Formula  Space group  Functional  Mean atomic volume [A^3/atom]
SnGe6As  P-3m1, #164  r2SCAN+rVV10  24
Ti3Co20B6  Fm-3m  r²SCAN  10
SnMgK2Se2S2  P-421m, #113  PBEsol  26
SnCd10Mg4Te16  Cm, #8  r2SCAN+rVV10  34